Computed values

Sc8Si (I4/mmm); PBEsol; ΔHf -0.13 eV atom⁻¹
SrNiCu2 (R-3m); SCAN+rVV10 (remark: doubtful: it includes the strain energy of another functional's geometry); ΔHf -0.03 eV atom⁻¹
FrAgSnCl5F (P1); HSE06; ΔHf -1.43 eV atom⁻¹
W3CrB4 (Imm2); HSE06 (remark: doubtful: it includes the strain energy of another functional's geometry); ΔHf -0.29 eV atom⁻¹